DFT results

non-crystalline Ga-Zn oxide of metal composition Ga:Zn = 1:5, O atom (bonded to 1 Ga and 3 Zn; 3.61 Å from the defect) at an O vacancy (charge 0; the missing O was bonded to 1 Ga and 3 Zn; nearest metals Ga at 1.4 Å, Zn at 1.7 Å, Zn at 2.0 Å, Zn at 2.3 Å and Zn at 3.4 Å)
functional: HSE06 on r2SCAN geometries
remark: such values missed their lab check; a learned potential made the glass
¹⁷O NMR quadrupolar coupling parameter C_Q: 1.71 MHz

am-InGaZnO4, O atom (bonded to 2 In and 1 Zn; 3.35 Å from the defect) at an O vacancy holding one H (charge -1; as H on metal; the missing O was bonded to 2 In and 2 Zn; nearest metals Zn at 1.8 Å, Zn at 2.0 Å, In at 2.1 Å, In at 2.6 Å and Zn at 3.8 Å)
functional: HSE06 on r2SCAN geometries
remark: such values missed their lab check; a learned potential made the glass; it may ionize in a larger cell; metals trap two of the electrons, and in HSE06 such forms are almost never as stable as charge +1
¹⁷O NMR quadrupolar coupling parameter C_Q: 2.78 MHz

amorphous InGaZnO_x (In/Ga/Zn molar ratio 4/1/1), O atom (bonded to 2 In and 1 Ga; 3.13 Å from the defect) at an O vacancy holding one H (charge -1; as H on metal; the missing O was bonded to 4 In; nearest metals In at 1.8 Å, In at 2.1 Å, In at 2.5 Å, In at 2.5 Å and Ga at 3.4 Å)
functional: HSE06 on r2SCAN geometries
remark: such values missed their lab check; a learned potential made the glass; it may ionize in a larger cell; metals trap two of the electrons, and in HSE06 such forms are almost never as stable as charge +1
¹⁷O NMR quadrupolar coupling parameter C_Q: 5.23 MHz

amorphous In-Ga-Zn oxide (In:Ga:Zn = 2:1:1), O atom (bonded to 3 In and 1 Ga; 2.55 Å from the defect) at an O vacancy holding one H (charge -1; as H on metal; the missing O was bonded to 1 In, 2 Ga and 1 Zn; nearest metals Ga at 1.6 Å, Ga at 1.6 Å, Zn at 2.1 Å, In at 2.1 Å and In at 3.7 Å)
functional: HSE06 on r2SCAN geometries
remark: such values missed their lab check; a learned potential made the glass; it may ionize in a larger cell; metals trap two of the electrons, and in HSE06 such forms are almost never as stable as charge +1
¹⁷O NMR quadrupolar coupling parameter C_Q: -1.85 MHz

am-In2O3, O atom (bonded to 4 In at 2.18 to 2.28 Å), melt-quench model no. 7, without defects
functional: HSE06 on r2SCAN geometries
remark: such values missed their lab check; a learned potential made the glass
¹⁷O NMR quadrupolar coupling parameter C_Q: 2.22 MHz

non-crystalline In-Zn oxide of metal composition In:Zn = 1:3, O atom (bonded to 1 In and 2 Zn; 3.28 Å from the defect) at an O vacancy with one H 3.2 Å away (charge -1; as H on metal; the missing O was bonded to 4 Zn; the metals nearest to the vacant site are Zn at 1.5 Å, Zn at 1.6 Å, Zn at 2.0 Å, Zn at 2.7 Å and Zn at 3.2 Å)
functional: HSE06 on r2SCAN geometries
remark: such values missed their lab check; a learned potential made the glass; it may ionize in a larger cell; metals trap two of the electrons, and in HSE06 such forms are almost never as stable as charge +1
¹⁷O NMR quadrupolar coupling parameter C_Q: 5.67 MHz

amorphous In-Ga oxide (In:Ga = 2:1), O atom (bonded to 1 In and 2 Ga; 3.41 Å from the defect) at interstitial H (charge +1; as a hydroxyl; nearest metals Ga at 2.4 Å, In at 2.6 Å, Ga at 2.8 Å, Ga at 2.9 Å and In at 3.0 Å)
functional: LAK on r2SCAN geometries
remark: such values missed their lab check; a learned potential made the glass
¹⁷O NMR quadrupolar coupling parameter C_Q: 4.78 MHz

non-crystalline In-Zn oxide of metal composition In:Zn = 2:1, O atom (bonded to 4 In at 2.16 to 2.36 Å), melt-quench model no. 6, without defects
functional: DFT (r2SCAN)
remark: such values missed their lab check; a learned potential made the glass
¹⁷O NMR quadrupolar coupling parameter C_Q: -2.08 MHz
quadrupole asymmetry parameter η: 0.30

amorphous InGaZnO_x (In/Ga/Zn molar ratio 10/1/1), O atom (neighbours Ga at 1.84 Å (which has 4 O), Zn at 1.91 Å (4 O), In at 2.13 Å (5 O), In at 2.51 Å (6 O); 2.54 Å from the defect) at an O vacancy with one H 2.5 Å away (charge -1; as H on metal; the missing O was bonded to 2 In and 1 Ga; the metals nearest to the vacant site are In at 1.4 Å, Ga at 1.6 Å, In at 2.2 Å, In at 3.2 Å and In at 3.5 Å)
functional: HSE06 on r2SCAN geometries
remark: such values missed their lab check; a learned potential made the glass; metals trap two of the electrons, and in HSE06 such forms are almost never as stable as charge +1
¹⁷O NMR quadrupolar coupling parameter C_Q: 4.35 MHz
quadrupole asymmetry parameter η: 0.60

non-crystalline In-Ga oxide of metal composition In:Ga = 1:5, O atom (bonded to 2 Ga; 2.85 Å from the defect) at an O vacancy holding one H (charge -1; as H on metal; the missing O was bonded to 3 Ga; nearest metals Ga at 1.8 Å, Ga at 1.8 Å, Ga at 2.0 Å, Ga at 3.3 Å and Ga at 3.6 Å)
functional: DFT (r2SCAN)
remark: such values missed their lab check; a learned potential made the glass; metals trap two of the electrons, and in HSE06 such forms are almost never as stable as charge +1
¹⁷O NMR quadrupolar coupling parameter C_Q: -6.91 MHz
quadrupole asymmetry parameter η: 0.24

amorphous In-Zn oxide (In:Zn = 1:2), O atom (bonded to 1 In and 3 Zn; 3.09 Å from the defect) at an O vacancy (charge 0; the missing O was bonded to 3 In and 2 Zn; nearest metals Zn at 1.6 Å, In at 1.9 Å, In at 2.4 Å, Zn at 2.4 Å and In at 2.7 Å)
functional: HSE06 on r2SCAN geometries
remark: such values missed their lab check; a learned potential made the glass; includes a lasting rearrangement of the glass
¹⁷O NMR quadrupolar coupling parameter C_Q: -1.90 MHz

amorphous InGaZnO_x (In/Ga/Zn molar ratio 1/4/1), O atom (bonded to 1 In and 2 Ga at 1.81 to 2.08 Å), melt-quench model no. 6, without defects
functional: HSE06 on r2SCAN geometries
remark: such values missed their lab check; a learned potential made the glass
¹⁷O NMR quadrupolar coupling parameter C_Q: 4.70 MHz

non-crystalline In-Ga oxide of metal composition In:Ga = 1:1, O atom (bonded to 2 In and 2 Ga; to 2 In and 1 Ga without the defect; 3.42 Å from the defect) at an O vacancy holding two H (charge 0; as two H on metals; the missing O was bonded to 3 Ga; nearest metals Ga at 1.6 Å, Ga at 2.1 Å, Ga at 2.4 Å, In at 3.3 Å and Ga at 3.4 Å)
functional: HSE06 on r2SCAN geometries
remark: such values missed their lab check; a learned potential made the glass; includes a lasting rearrangement of the glass
¹⁷O NMR quadrupolar coupling parameter C_Q: 3.42 MHz

non-crystalline Ga-Zn oxide of metal composition Ga:Zn = 1:1, O atom (bonded to 2 Ga and 1 Zn; 2.55 Å from the defect) at interstitial H (charge +1; as a hydroxyl; nearest metals Ga at 2.4 Å, Zn at 2.7 Å, Ga at 2.8 Å, Zn at 2.8 Å and Ga at 3.4 Å)
functional: HSE06 on r2SCAN geometries
remark: such values missed their lab check; a learned potential made the glass
¹⁷O NMR quadrupolar coupling parameter C_Q: 4.65 MHz

amorphous InGaZnO_x (In/Ga/Zn molar ratio 2/1/2), O atom (bonded to 2 In and 2 Zn; 3.89 Å from the defect) at an O vacancy (charge 0; the missing O was bonded to 2 Ga and 1 Zn; nearest metals Ga at 1.3 Å, Zn at 1.9 Å, Ga at 2.7 Å, Zn at 2.8 Å and In at 3.4 Å)
functional: DFT (r2SCAN)
remark: such values missed their lab check; a learned potential made the glass; includes a lasting rearrangement of the glass
¹⁷O NMR quadrupolar coupling parameter C_Q: 4.06 MHz
quadrupole asymmetry parameter η: 0.64

non-crystalline Ga-Zn oxide of metal composition Ga:Zn = 1:2, O atom (bonded to 1 Ga and 3 Zn; 2.98 Å from the defect) at an O vacancy (charge 0; the missing O was bonded to 1 Ga and 3 Zn; nearest metals Zn at 1.7 Å, Zn at 1.8 Å, Zn at 1.9 Å, Ga at 3.0 Å and Zn at 3.2 Å)
functional: LAK on r2SCAN geometries
remark: such values missed their lab check; a learned potential made the glass; includes a lasting rearrangement of the glass
¹⁷O NMR quadrupolar coupling parameter C_Q: -3.33 MHz